Simulation summary

Sr2LuWO6 (space group No. 12), +4.5% shear strain between [100] and [010] by AM05 -> DOS near EF (about ±0.2 eV) 0.335 states/eV per atom
δ-Sb2Te, +2% biaxial strain in the (0001) plane by BEEF-vdW -> calculated band gap 0.00 eV